formula & space group & system & method & calculated energy band gap [eV] \\
\hline
NiTi2La & P4/mmm & lattice parameters set to LaSc2Ni values & optB86b-vdW & 0.00 \\